rutile TiO2 (P42/mnm): theory against experiment

### C33
| source | value | notes |
|---|---|---|
| experiment | 479 GPa | rutile, single crystal |
| RPBE | 447.7 GPa | calculated |
| r2SCAN+D3 | 523 GPa | calculated |
| PBE+D3 | 484 GPa | calculated |
| LDA+U | 496.4 GPa | calculated |
| BEEF-vdW | 461 GPa | calculated |
| B3LYP | 518 GPa | calculated |
| r²SCAN | 516.9 GPa | calculated |
| GGA-PBE | 472.1 GPa | calculated |
| GGA-PBEsol | 497.4 GPa | calculated |
| PET-OMAD-S+D3(BJ) (machine-learned potential) | 483.2 GPa | calculated |
| rigid-ion Morse (force field) | 456.6 GPa | calculated |
| HSE | 541 GPa | calculated |
| revPBE | 458 GPa | calculated |
| PBE0 | 543 GPa | calculated |

### Shear modulus
| source | value | notes |
|---|---|---|
| experiment | 115 GPa | rutile |
| HSE | 126.6 GPa | calculated |
| CHGNet 0.3.0 (machine-learned potential) | 90.82 GPa | calculated |
| r²SCAN | 120 GPa | calculated |
| PBE0 | 127 GPa | calculated |
| HSEsol | 129 GPa | calculated |
| GGA-PBE | 109.1 GPa | calculated |
| GGA-PBEsol | 111.6 GPa | calculated |
| r2SCAN0 | 133 GPa | calculated |
| DFT-LDA | 112 GPa | calculated |
| SevenNet-0 (machine-learned potential) | 93.03 GPa | calculated |
| rVV10 | 106 GPa | calculated |
| HSE06+D3 | 127 GPa | calculated |
| PBE+D3 | 109 GPa | calculated |
| r2SCAN+rVV10 | 118 GPa | calculated |

### Direct gap
| source | value | notes |
|---|---|---|
| experiment | 3.2 eV | smallest direct gap, rutile |
| LC-ωPBE | 8.77 eV | calculated |
| SCAN | 2.22 eV | calculated |
| GW (G₀W₀@r2SCAN) | 3.38 eV | calculated |
| B3LYP, on the r2SCAN structure | 3.66 eV | calculated |
| GW (G₀W₀@HSE06) | 3.63 eV | calculated |
| MS1 | 2.28 eV | calculated |
| GLLB-SC, on the r2SCAN structure | 3.81 eV | calculated |
| GGA-PBEsol | 1.83 eV | calculated |
| HSE03 | 3.08 eV | calculated |
| AM05 | 1.83 eV | calculated |
| DFT-LDA | 1.80 eV | calculated |
| HSE | 3.38 eV | calculated |
| GGA-PBE | 1.85 eV | calculated |
| GW (G₀W₀@PBE) | 3.18 eV | calculated |

### Electronic dielectric constant
| source | value | notes |
|---|---|---|
| experiment | 7.3 | rutile, square of refractive index |
| experiment | 7.33 | rutile, low temperature |
| experiment | 7.37 | rutile, weighted mean over directions |
| r2SCAN shifted to the HSE06 gap | 5.99 | calculated |
| r2SCAN, on the r2SCAN+rVV10 structure | 7 | calculated |
| r2SCAN with independent particles and HSE06's gap, on the r2SCAN structure | 5.99 | calculated |
| DFT-LDA | 8.029 | calculated |
| r2SCAN with independent particles and G0W0's gap | 5.99 | calculated |
| HSE06+D3 | 6.01 | calculated |
| r²SCAN | 6.997 | calculated |
| revPBE+D3 | 7.79 | calculated |
| GGA-PBE | 7.924 | calculated |
| GGA-PBEsol | 7.957 | calculated |
| PBE0 | 5.96 | calculated |
| RPBE | 7.81 | calculated |
| HSE | 6.01 | calculated |
| B3LYP | 6.24 | calculated |

### C13
| source | value | notes |
|---|---|---|
| experiment | 149 GPa | rutile, single crystal, 293 K |
| BEEF-vdW | 142 GPa | calculated |
| revTPSS | 157 GPa | calculated |
| SCAN | 165 GPa | calculated |
| PET-OMat-S (machine-learned potential) | 151.2 GPa | calculated |
| SevenNet-l3i5 (machine-learned potential) | 165.3 GPa | calculated |
| r2SCAN0 | 182 GPa | calculated |
| r²SCAN | 165 GPa | calculated |
| PBE0 | 173 GPa | calculated |
| GGA-PBEsol | 162 GPa | calculated |
| DFT-LDA | 173.7 GPa | calculated |
| PET-OMAD-S+D3(BJ) (machine-learned potential) | 161.7 GPa | calculated |
| vdW-DF2 | 135 GPa | calculated |
| HSE | 172 GPa | calculated |
| GGA-PBE | 147.2 GPa | calculated |

### Cohesive energy
| source | value | notes |
|---|---|---|
| experiment | 6.6 eV per atom | rutile |
| experiment | 458 kcal/mol, or 6.62 eV per atom | rutile |
| experiment | 6.63 eV per atom | rutile |
| experiment | 6.5805 eV per atom | rutile, 0 K |
| r²SCAN | 6.77 eV/atom | calculated |
| GGA-PBE | 6.86 eV/atom | calculated |
| RPA, on the r2SCAN structure | 6.36 eV/atom | calculated |
| r2SCAN+rVV10 | 6.91 eV/atom | calculated |
| diffusion Monte Carlo, on the r2SCAN structure | 6.52 eV/atom | calculated |